ordered Mg0.125Zn0.875Se in F-43m, Ti_Zn defect, alloy with ordered site occupancy, 4b crystallographic site with 4 adjacent selenium atoms, 2.47 Å away on average by r2SCAN with HSE06 band edges (remark: less sure for a partly filled d or f shell; the host's gap may be too narrow; this method missed its lab check) -> (+2/+1) charge transition level above the VBM 0.71 eV, (+2/+1) charge transition level below the CBM 1.79 eV, (+1/0) charge transition level above the VBM 1.53 eV, (+1/0) charge transition level below the CBM 0.97 eV
iron atom replacing platinum in a free-standing 1T-PtS2 monolayer by rev-vdW-DF2 (remark: such values missed their lab check) -> (+1/0) charge transition level above the VBM 0.02 eV, (+1/0) charge transition level below the CBM 1.74 eV, charge-state transition energy E(+1/0) on the absolute vacuum scale -6.54 eV, (0/-1) charge transition level above the VBM 1.25 eV, (0/-1) charge transition level below the CBM 0.51 eV, charge-state transition energy E(0/-1) on the absolute vacuum scale -5.31 eV
monoclinic As2Se3 in P21/c, interstitial Ni by HSE06 (remark: a lower state may be missing; less sure for a partly filled d or f shell; a charge may not be stable; this method missed its lab check) -> (0/-2) charge transition level above the VBM 1.96 eV, (0/-2) charge transition level below the CBM 0.08 eV
rhombohedral BaTiO3 in R3m, Ir on Ba's site by G0W0@r2SCAN + r2SCAN relaxation energies (remark: spin-orbit coupling matters here, and is left out; less sure for a partly filled d or f shell; the host's gap is unsure; not converged with the cell's size; not checked against measurements) -> (+5/+4) charge transition level above the VBM 0.74 eV, (+4/+3) charge transition level above the VBM 0.90 eV, (+3/+1) charge transition level above the VBM 1.18 eV
hexagonal boron nitride, Va_B defect, total magnetic moment 1 μB for q = -2 and 0 μB for q = -3, metastable configuration at q = -2 by HISS (remark: an unsure charge correction; this method missed its lab check) -> (-2/-3) charge transition level above the VBM 4.82 eV, (-2/-3) charge transition level below the CBM 1.44 eV
ordered In0.5Al0.5P in P-4m2, Na_i defect by DD-RSH-CAM + a hydrogenic model with r2SCAN's band mass (remark: a lower state may be missing; this method missed its lab check) -> (+1/0) charge transition level above the VBM 2.33 eV, (+1/0) charge transition level below the CBM 0.05 eV
dysprosium oxide (Dy2O3) in Ia-3, Dy-site vanadium, Wyckoff 24d, CN = 6 (O), d_avg = 2.28 Å by HSE06 (remark: less sure for a partly filled d or f shell; the host's gap may be too narrow; this method missed its lab check) -> (+2/+1) charge transition level above the VBM 1.87 eV, (+2/+1) charge transition level below the CBM 3.59 eV, (+1/0) charge transition level above the VBM 2.70 eV, (+1/0) charge transition level below the CBM 2.77 eV, (0/-1) charge transition level above the VBM 4.45 eV, (0/-1) charge transition level below the CBM 1.02 eV
c-silicon, Au_Si-Si_i complex, total magnetic moment 1 μB for q = 0 and 0 μB for q = -1, metastable configuration at q = -1 by DD-r2SCAN (remark: it has rearranged away from the named sites; one charge is never the lowest (negative U)) -> (0/-1) charge transition level above the VBM 1.07 eV, (0/-1) charge transition level below the CBM 0.08 eV
ordered Mg0.75Cd0.25Te in P-43m, Pt_i defect, ordered alloy by DD-RSH-CAM (remark: a lower state may be missing; spin-orbit coupling matters here, and is left out; less sure for a partly filled d or f shell; this method missed its lab check) -> (+1/0) charge transition level above the VBM 0.90 eV, (+1/0) charge transition level below the CBM 2.46 eV
ordered AlSb0.75As0.25 in P-43m, C_Sb defect, ordered alloy by DD-RSH-CAM + a hydrogenic model with r2SCAN's band mass (remark: spin-orbit coupling matters here, and is left out; this method missed its lab check) -> (0/-1) charge transition level above the VBM 0.06 eV, (0/-1) charge transition level below the CBM 1.41 eV
B1 magnesium oxide, B_Mg-Sc_Mg complex, most stable configuration of each charge state by DD-r2SCAN (remark: not checked against measurements) -> (+1/0) charge transition level above the VBM 7.22 eV, pressure coefficient of ε(+1/0) − E_V 31 meV/GPa, shift per unit pressure of the (+1/0) trap depth measured from the conduction band edge, E_C − E_T 34 meV/GPa
ordered Hf0.5Zr0.5O2 in P21, Rh_Hf defect, ordered alloy by DD-RSH-CAM (remark: less sure for a partly filled d or f shell; an unsure finite-size correction) -> (-3/-5) charge transition level above the VBM 5.56 eV, (-3/-5) charge transition level below the CBM 1.16 eV
C in Fd-3m, Al on C's site next to Mg on C's site, in its lowest form at each charge by HSE06 -> (+1/0) charge transition level above the VBM 0.83 eV, pressure coefficient of ε(+1/0) − E_V -3 meV/GPa, shift per unit pressure of the (+1/0) trap depth measured from the conduction band edge, E_C − E_T 8 meV/GPa
alpha-quartz silica in P3221, F_O-Sn_Si complex, total magnetic moment 1 μB for q = 0 and 0 μB for q = -1, metastable configuration at q = -1 by HISS (remark: it has rearranged away from the named sites; this method missed its lab check) -> (0/-1) charge transition level above the VBM 5.33 eV, (0/-1) charge transition level below the CBM 3.64 eV
rhombohedral lanthanum aluminate in R-3c, B_O defect by DD-RSH-CAM (remark: r2SCAN misplaces the host's 4f levels; the host's gap may be too wide) -> (+3/+2) charge transition level above the VBM 4.37 eV, (+3/+2) charge transition level below the CBM 2.05 eV, (+2/-1) charge transition level above the VBM 4.53 eV, (+2/-1) charge transition level below the CBM 1.89 eV, (-1/-2) charge transition level above the VBM 5.10 eV, (-1/-2) charge transition level below the CBM 1.32 eV
baddeleyite-type hafnium oxide, Mg_Hf-Nb_Hf complex, most stable configuration of each charge state by HSE06 (remark: the pair may not be bound; its two charges lie on unlike sites or axes; not checked against measurements) -> (-2/-3) charge transition level above the VBM 5.03 eV, pressure coefficient of ε(-2/-3) − E_V 27 meV/GPa, shift per unit pressure of the (-2/-3) trap depth measured from the conduction band edge, E_C − E_T -27 meV/GPa
GaAl7N8 in Cm, Au on Al's site, an ordered alloy, on the 2a site with 4 N neighbours at a mean 1.90 Å by HSE06 (remark: spin-orbit coupling matters here, and is left out; less sure for a partly filled d or f shell; the host's gap may be too narrow) -> (+1/0) charge transition level above the VBM 1.05 eV, (+1/0) charge transition level below the CBM 4.18 eV, (0/-1) charge transition level above the VBM 1.89 eV, (0/-1) charge transition level below the CBM 3.34 eV, (-1/-2) charge transition level above the VBM 2.72 eV, (-1/-2) charge transition level below the CBM 2.51 eV
cubic yttrium oxide in Ia-3, N_O defect, spin state with total moment 2 μB for defect charge +3 and 1 μB for defect charge +2 by DD-r2SCAN (remark: it has rearranged away from the named sites; one charge is never the lowest (negative U)) -> (+3/+2) charge transition level above the VBM 1.89 eV, (+3/+2) charge transition level below the CBM 4.93 eV
wurtzite BeO in P63mc, Cd on Be's site by HSE06 (remark: the host's gap may be too narrow) -> (+1/0) charge transition level above the VBM 0.30 eV, (+1/0) charge transition level below the CBM 9.27 eV
O adatom defect in free-standing monolayer SnO by r2SCAN+rVV10 (remark: the adatom has sunk in, nearly as a split interstitial; one charge is never the lowest in HSE06 (negative U); such values missed their lab check) -> (0/-1) charge transition level above the VBM 2.40 eV, (0/-1) charge transition level below the CBM 1.02 eV, charge-state transition energy E(0/-1) on the absolute vacuum scale -3.46 eV
ordered ZnSe0.25S0.75 in P-43m, Ca_Zn defect, ordered alloy by DD-RSH-CAM (remark: a charge may not be stable) -> (+2/0) charge transition level above the VBM 0.02 eV, (+2/0) charge transition level below the CBM 3.69 eV
ordered GeSe0.75S0.25 in P-1, Si_Se defect, ordered-alloy cell, site 2i, Ge coordination number 3, mean interatomic distance to these Ge atoms 2.57 Å by DD-RSH-CAM -> (+2/0) charge transition level above the VBM 0.31 eV, (+2/0) charge transition level below the CBM 1.10 eV
Si2N2O in Cmc21, F on O's site next to P on Si's site, in its lowest form at each charge by HSE06 (remark: not checked against measurements) -> (+1/0) charge transition level above the VBM 2.22 eV, pressure coefficient of ε(+1/0) − E_V 31 meV/GPa, shift per unit pressure of the (+1/0) trap depth measured from the conduction band edge, E_C − E_T 27 meV/GPa
monoclinic zirconia in P21/c, Nb_Zr-Sc_Zr complex, most stable configuration of each charge state by HSE06 (remark: the pair may not be bound; its two charges lie on unlike sites or axes; not checked against measurements) -> (-1/-2) charge transition level above the VBM 4.68 eV, pressure coefficient of ε(-1/-2) − E_V 20 meV/GPa, shift per unit pressure of the (-1/-2) trap depth measured from the conduction band edge, E_C − E_T -24 meV/GPa